Calculated properties

Compound & Space group & System & Method & Result \\
\hline
Ag8In & I4/mmm & - & r2SCAN meta-GGA & average energy of a set of vacancies 0.69 eV \\
MgNiIn4 & I4/mcm & (001) surface, no spin & r2SCAN meta-GGA & workfunction 3.7 eV \\